Computed values

GeS2 with an amorphous structure, reaction Ge-S + HF → Ge-F + H-S of one molecule with one Ge-S bond, at one typical 2.27 Å bond of the attacked GeS4 unit, leaving S shared by 2 Ge with a bond angle of 82°, product-state values
functional: r2SCAN+rVV10
remark: a learned potential made the glass
Ge(attacked)–S(leaving) distance: 4.18 Å
Ge–F distance (attacked atom to the molecule's F): 1.77 Å
separation between the incoming molecule's F and the transferred H: 2.33 Å
distance between the leaving-group sulfur and the transferring hydrogen: 1.35 Å